A Zn atom (neighbours O at 1.87, 1.95, 2.02 and 2.13 Å; nearest metal Ga at 2.71 Å) in amorphous InGaZnO4 (cooled at 3 K/ps) (defect-free, quenched sample 2) was studied in r2SCAN ΔSCF (remark: not checked against measurements; a learned potential made the glass), where its ΔBE(Zn 2p) relative to the Zn mean in the defect-free film equals 0.38 eV.

Within r²SCAN, H at a vacancy trap on the Ir sublattice of IrAl (Pm-3m, no. 221) (hydrogen with 1 Ir and 4 Al in its coordination shell) (remark: the real crystal is probably full of vacancies, unlike this ideal one) is found to have a closest H-Ir contact of 1.65 Å, a closest H-Al contact of 2.11 Å and a d(H–V_Ir) with the vacancy at the nearest ideal Ir site of 1.35 Å.